| Crystal | System | Theory | Remark | ¹⁷O quadrupole coupling C_Q (eQV_zz/h) [MHz] |
|---|---|---|---|---|
| amorphous InGaZnO$_{4}$ | O atom (bonded to 1 Ga and 3 Zn; 2.81 Å from the defect) at an O vacancy (charge +2; the missing O was bonded to 2 Ga and 1 Zn; nearest metals Ga at 2.1 Å, Zn at 2.2 Å, Ga at 2.6 Å, Zn at 3.0 Å and In at 3.2 Å) | LAK on r2SCAN geometries | such values missed their lab check; a learned potential made the glass | -3.06 |